Crystal; Case; Method; Remark; Bond length averaged over the stretching bonds [Å]; Longitudinal Cartesian force constant between the bonded atoms [eV/Å²]
α-cristobalite SiO2(101) surface with 4.9 single silanol groups per nm²; band of the Si-O stretch of OH bonded to Hf and Si (one mode per cell) at the reacting site after the step O-HfBr3* + NH3 → O-HfBr2(NH2)* + HBr (earlier: HfBr4 binds at O-H and loses Br as HBr), 1.6 nm² cell; r²SCAN+rVV10; the product may have lower forms; 1.673; 19.0